Within DFT-r2SCAN, LiCo6P4 (space group P-6m2) is found to have a density of states within about 0.4 eV of the Fermi energy of 0.523 states/eV per atom.
A slab cut parallel to the (110) plane of MgPd (about 9 Å thick, with aluminum in place of the outermost magnesium) was studied in DFT-PBE (remark: doubtful), where its density of states within about 0.2 eV of the Fermi energy equals 0.476 states/eV per atom.
Substitutional antimony (Sb_P) in a sheet of P (phosphorus) (5.56% Sb-doped) was studied in DFT-PBEsol (remark: doubtful), where its VBM depth below vacuum equals 6.00 eV.
Within HSE06@PBE, the (11-20) surface of BaAg2S2 (space group P-3m1) (8.8 Å film) is found to have a VBM depth below vacuum of 4.85 eV.
Within DFT (LDA), ordered AlAs0.25P0.75 (space group P-43m) is found to have a CBM effective mass of 0.29 m₀.
A two-dimensional (2D) nanosheet of ordered GaSe0.5S0.5 (space group R3m) (1L) was studied in PBE+D3(BJ), where its theoretical band gap equals 2.25 eV.
Within r2SCAN+D3(BJ), a neutral missing molybdenum atom (V_Mo) (next to 3 S and 3 Te) in W2Mo2S7Te (space group P3m1) (supercell of 36 atoms) is found to have an average outward relaxation of the first-neighbor shell around the defect of -0.010 Å and a largest displacement of a host atom of 0.209 Å.
Within DFT-PBE, a (11-20) film of TiN (about 7 Å thick) is found to have an E_vac − EF of 3.86 eV.
Al2Cu (space group P-3m1) was studied in PET-OMat-S (machine-learned potential), where its heat of formation equals -0.11 eV/atom. In the lab, Al2Cu (θ, I4/mcm) shows a formation enthalpy of -40.2 kJ/mol.
An iodine dopant on a tellurium site (I_Te) in pyrite-type magnesium ditelluride (1-in-16 replacement) was studied in HSE06@PBE (remark: doubtful), where its theoretical largest energy gap near the Fermi level equals 0.943 eV.
Within PET-MAD-S 1.6 (machine-learned potential), VWMoSi6 (space group Fmm2) is found to have an incompressibility of 191 GPa.
The (100) facet of BaZnAsF (space group P4/nmm) (thickness t = 8.4 Å) was studied in SevenNet-l3i5 (machine-learned potential), where its surface formation energy equals 0.40 J m⁻².